At the HSE06 on r²SCAN geometries level, an O atom (bonded to 1 In and 2 Ga; 1.95 Å from the defect) at interstitial H (charge -1; as a hydroxyl; nearest metals Zn at 2.4 Å, Zn at 2.5 Å, Ga at 2.5 Å, Ga at 2.5 Å and In at 2.8 Å) in amorphous InGaZnO$_{4}$ (remark: such values missed their lab check; a learned potential made the glass; metals trap two of the electrons, and in HSE06 such forms are almost never as stable as charge +1) shows a NQCC C_Q for ¹⁷O of 4.92 MHz.